the study of a defect (r²SCAN+rVV10, against HSE06's band edges) gives interstitial Cl in monoclinic GaTe (space group C2/m) a defect formation energy E_f (EF at midgap, most favorable chemical potentials) of 1.71 eV and a ΔEf of the interstitial (EF at mid-gap, μ of the pure element) of -0.20 eV.

HSE06 predicts that Sr8Al12O24TeSe (space group P-43m) has a theoretical Eg (with SOC) of 3.70 eV, a density of 3.28 g/cc and a decomposition energy ΔEd (compound minus competing phases) of 2 meV per atom.